DFT results

crystal & symmetry & theory & remark & result \\
\hline
PdV2O6 & C2/c & r²SCAN & - & calculated density 4.03 g cm⁻³; formation energy with respect to competing phases 21 meV per atom; E_coh 5.42 eV/atom \\
(13-41)-oriented MgAg6Zn6 surface & R-3 & RPBE & on (13−41) & RPBE energy barrier for dissociative chemisorption of O2(g) 0.00 eV \\
(0001)-oriented TcCo2Ga4 surface & R-3m & r²SCAN & on (0001), next to Co & DFT-r2SCAN reaction barrier for CH4 dissociation starting from the free molecule and clean surface 1.061 eV; transition-state (TS) energy for CH4 splitting at the r2SCAN level 1.06 eV \\
γ′-Cu3Al & - & r²SCAN & - & degree of current spin polarization (negative when minority-spin dominated) 0.00 %; smallest principal value of the plasma frequency tensor 7.36 eV; ωp (maximum over directions) 8.94 eV; ρλ figure of merit 7.9 10⁻¹⁶ Ω m²; resistivity–mean free path product along the most favorable axis 6.8 10⁻¹⁶ Ω m²; product of bulk resistivity and mean free path along the least favourable axis 9.2 10⁻¹⁶ Ω m² \\